DFT results

## Ag1 Pd1 Sc1 (Cmcm), +4.5% shear strain between [010] and [100]
HSE12s results
theoretical band gap: 0.00 eV

## F6 Mg1 Pb1 (R-3)
DD-r2SCANH results
theoretical band gap: 8.62 eV

## Al1 As2 In3 P2 (Cm)
mTASK results
theoretical band gap: 1.81 eV

## Au1 Ta1 (Cmmm)
vdW-DF-cx results
theoretical band gap: 0.00 eV